{"compound": "titanium-doped ZrO2 in the polar Pca2_1 phase, Ti on 6.25% of cation sites", "system": "(111) film, +3% biaxial strain, Zr30Ti2O64 SQS cell, homogeneous polarization switching via Pbcm with O crossing the cation planes", "method": "LDA", "remark": "the same calculation in r2SCAN+rVV10 missed its lab check; the polar phase is strongly distorted; real films switch at far lower fields", "intrinsic coercive field for forward switching, from the steepest slope of the energy path [MV/cm]": 15.1, "intrinsic coercive field for backward switching, from the steepest slope of the energy path [MV/cm]": 16.5}
{"compound": "phosphosilicate glass with one P to eight Si (modelled as Si32P4O74)", "system": "reaction Si-O + HF → Si-F + H-O of one molecule with one Si-O bond, mean over 3 typical bonds", "method": "PBE0-D3(BJ) on r²SCAN+rVV10 geometries", "remark": "the same calculation in r2SCAN+rVV10 missed its lab check on reaction energies; the glass is a bond-switching model", "E(product) − E(empty glass) − E(free molecule) [eV]": 0.15}